Simulation summary

| formula | space group | system | method | remark | result |
|---|---|---|---|---|---|
| Al8NP7 | P-4m2 | - | r²SCAN | - | cell length a 7.556 angstrom; lattice parameter c 5.301 angstrom; density 2.451 g/cm3; mean distance to the closest neighbouring atom 2.228 angstrom |
| CaSc2ZrO6 | R3 | under 2.5 GPa pressure | AM05 | - | computed minimum direct band gap 4.461 eV |
| K2AuAs | Cmcm | - | GW (G0W0@HSE06) | - | computed minimum direct band gap 1.928 eV |
| Ca2RuPtO6 | C2/m | - | GGA-PBEsol | - | mean atomic volume 11.2 Å^3/atom |
| TaPtSe3Te | Cm | (100) biaxial strain, ε = -1.2% | r2SCAN+D3(BJ) | - | cell length a 14.12 angstrom; unit-cell parameter b 3.596 angstrom; lattice parameter c 6.079 angstrom; density 8.811 g/cm3; mean distance to the closest neighbouring atom 2.540 angstrom; min. Ta–1NN distance 2.449 angstrom |
| HfZrMoGa | P4mm | - | GGA-PBEsol | without LO-TO splitting | highest Γ-point phonon frequency 223 1/cm |
| Y4Ga2Al | R-3m | - | GGA-PBEsol | - | K0 58 GPa |
| SrPbO2 | P4mm | - | AFQMC | - | cohesive energy (E_coh) 4.599 eV atom⁻¹ |
| Hf4Au4InGa3 | P-43m | under 2 GPa pressure | PET-OMAD-S (machine-learned potential) | without LO-TO splitting | highest Γ-point phonon frequency 200 1/cm |
| InGa2AlAs4 | Amm2 | under uniaxial strain of -3% in the [100] direction, other dimensions fixed | r²SCAN | - | lowest optical-branch frequency at the BZ center (negative for an imaginary mode) 46.52 1/cm |
| Sn2PbSi5 | P-42m | -2.25% uniaxial strain along [001] | HSE | - | computed band gap 0.33 eV |
| Pd2AuSn2 | P3m1 | under 3 GPa pressure | r²SCAN | - | mean atomic volume 19.1 Å^3/atom |
| YAgOS | R-3m | - | AM05 | - | computed band gap 1.16 eV |
| Rb2Li2ZnCdSe4 | C222 | keeping the Rb2Li2MgZnSe4 lattice | r2SCAN+D3(BJ)-ATM | - | total (electronic + ionic) dielectric constant 9.1 |
| SrP3 | C2/m | - | HSE | - | formation energy from the elements -0.72 eV atom⁻¹ |
| WRuCu2 | Ama2 | - | GGA-PBEsol | - | lowest optical-branch frequency at the BZ center (negative for an imaginary mode) 85.14 1/cm; λep 0.552; average distance an electron travels between collisions at 300 K 3.739 nm |
| Ba2ZrSnO6 | Fm-3m | under 4.5 GPa pressure | PET-MAD-S 1.6 (machine-learned potential) | - | mean atomic volume 14.1 Å^3/atom |
| Sr4ZnCdBi4 | Cm | - | r²SCAN | - | electron effective mass m* 0.05 mₑ |
| KScO2 | P4/nmm | - | vdW-DF-cx | - | mean atomic volume 16.5 Å^3/atom |
| MgTl2SiTe4 | I-42m | [100] axis strained uniaxially by +1.5% | TASK | - | computed minimum direct band gap 1.713 eV |
| Mo3SSe4Te | Cm | - | r2SCAN+D3(BJ) | - | computed band gap 0.94 eV |
| wurtzite-kesterite Ag2ZnSnS4 | - | +1.5% biaxial (001) strain at constant perpendicular cell length | HSE | without LO-TO splitting | highest Γ-point phonon frequency 349 1/cm |
| CdSiGeO5 | C2/c | - | HSE | - | computed band gap 3.89 eV |
| V4Ni | C2/m | - | r²SCAN | without LO-TO splitting | highest Γ-point phonon frequency 305 1/cm |
| Ca2SF2 | I4/mmm | - | PET-MAD-S 1.6+D3(BJ) (machine-learned potential) | - | max. Γ phonon freq. (computed cell) 436.1 1/cm |
| Sc3Rh2In3 | P-62m | - | GGA-PBEsol | - | electron-phonon resistivity at 300 K 26.1 μΩ cm |
| Ba4C3F | Pm-3m | - | LDA | - | N(E) within ~0.2 eV of EF 1.338 states/eV per atom |
| SrCaCdTeO6 | Cm | - | HSE | - | electron effective mass m* 0.37 mₑ |
| MgBePb2As4 | I-4 | - | PET-OMAD-S (machine-learned potential) | - | elastic modulus C44 27.27 GPa; Poisson's ratio from the Hill-averaged bulk and shear moduli 0.322; longitudinal wave velocity of the polycrystalline aggregate 3.541 km s⁻¹; polycrystalline transverse sound velocity 1.813 km s⁻¹; elastic Debye temperature θD 204.8 K |
| ZrPtAg2 | Cmcm | - | SOGGA | - | computed band gap 0.00 eV |
| Mg2STe | R3m | - | HSE | doubtful: it includes the strain energy of another functional's geometry | formation energy from the elements -1.22 eV atom⁻¹ |
| Ba2Al3InSe4Te4 | Pm | - | r²SCAN | - | density 4.557 g/cm3; mean distance to the closest neighbouring atom 2.644 angstrom; cell length a 6.655 angstrom; unit-cell parameter b 11.96 angstrom; lattice parameter c 6.792 angstrom; cell angle beta (conventional cell) 119.0 ° |